r2SCAN+rVV10 predicts that La4Zn2Sb5As3 (Pmm2, #25) has a density of 6.80 g/cm³, a cohesive energy of 4.12 eV/atom and a states at Fermi level of 0.232 per eV per atom.
r2SCAN+U gives MnSb2O6 (P-31m, #162) a density of 5.96 g/cm³.
DFT-r2SCAN predicts that Bi2AlO2F5 (C2/m, #12) has a density of 6.34 g/cm³, an energy above competing phases of 59 meV/atom and a cohesive energy of 4.48 eV/atom.
DFT-r2SCAN predicts that Ni7Pt5Ge6 (Amm2, #38) (nonmagnetic calculation) has a density of 12.65 g/cm³, a cohesive energy of 5.00 eV/atom and a states at Fermi level of 0.26 per eV per atom.
DFT-r2SCAN predicts that RbLi2Bi (Fm-3m, #225) has a density of 4.76 g/cm³, an energy above competing phases of 135 meV/atom and a cohesive energy of 2.02 eV/atom.
DFT-PBE gives Pb2HoSI5 (P-3m1, #164) a density of 5.23 g/cm³ and an energy above competing phases of 16 meV/atom.
r2SCAN+rVV10 gives PtSnBr6 (R3, #146) a density of 5.36 g/cm³, an energy above competing phases of 64 meV/atom and a cohesive energy of 2.82 eV/atom.
r2SCAN+U gives CoMnVO4 (Imma, #74) a density of 4.99 g/cm³ and an energy above competing phases of 58 meV/atom.
DFT-PBE predicts that CaAlTiN3 (P63mc, #186) has a density of 3.79 g/cm³, an energy above competing phases of 115 meV/atom and a cohesive energy of 5.68 eV/atom.
r2SCAN+U gives MnHf2Cl6 (P-3m1, #164) a density of 5.18 g/cm³ and an energy above competing phases of 78 meV/atom.
DFT-r2SCAN gives K2AgInBi2 (Ibam, #72) a density of 5.92 g/cm³, an energy above competing phases of 25 meV/atom, a cohesive energy of 2.28 eV/atom and a states at Fermi level of 0.11 per eV per atom.
DFT-r2SCAN gives Cu2Ni(CN)3 (Cmc21, #36) a density of 4.21 g/cm³, an energy above competing phases of 438 meV/atom and a cohesive energy of 5.09 eV/atom.
DFT-r2SCAN predicts that Sr2NiRhO6 (P1, #1) has a density of 6.06 g/cm³ and a cohesive energy of 4.91 eV/atom.
DFT-PBE gives CoRh2Te4 (Fd-3m) a density of 8.00 g/cm³, an energy above competing phases of 73 meV/atom, a cohesive energy of 4.02 eV/atom and a states at Fermi level of 0.61 per eV per atom.
DFT-r2SCAN gives YBiF6 (P-6, #174) a density of 6.01 g/cm³, an energy above competing phases of 27 meV/atom and a cohesive energy of 4.98 eV/atom.
DFT-r2SCAN gives Na2Cu2IrO6 (C2/m) a density of 6.12 g/cm³ and a cohesive energy of 4.17 eV/atom.
r2SCAN+rVV10 gives ZrTeI (R-3m, #166) a density of 6.14 g/cm³, an energy above competing phases of 71 meV/atom, a cohesive energy of 4.34 eV/atom and a states at Fermi level of 0.22 per eV per atom.
DFT-r2SCAN predicts that Cs2Na2TiTe4 (P42/mcm, #132) has a density of 3.71 g/cm³, an energy above competing phases of 3 meV/atom and a cohesive energy of 3.07 eV/atom.
r2SCAN+rVV10 predicts that Nb2V2O7F5 (P1, #1) has a density of 3.84 g/cm³ and a cohesive energy of 5.93 eV/atom.
r2SCAN+rVV10 gives TmAgTe2 (P3m1) a density of 7.19 g/cm³ and an energy above competing phases of 37 meV/atom. Experimentally, it has a density of 7.93 g/cm³ (trigonal, CuScS2 type, X-ray).
DFT-r2SCAN gives Th5Si2C (C2/c, #15) a density of 10.02 g/cm³, a cohesive energy of 6.28 eV/atom and a states at Fermi level of 0.857 per eV per atom.
DFT-r2SCAN gives Zr3Te3SeS (R-3m) a density of 5.86 g/cm³, an energy above competing phases of 34 meV/atom, a cohesive energy of 5.00 eV/atom and a states at Fermi level of 0.25 per eV per atom.
DFT-r2SCAN predicts that BaIrPdAs2 (I4/mmm, #139) has a density of 8.86 g/cm³, an energy above competing phases of 18 meV/atom, a cohesive energy of 4.59 eV/atom and a states at Fermi level of 0.60 per eV per atom.
DFT-r2SCAN gives LiGdCl4 (I41/a, #88) a density of 3.68 g/cm³, an energy above competing phases of 1 meV/atom and a cohesive energy of 4.22 eV/atom.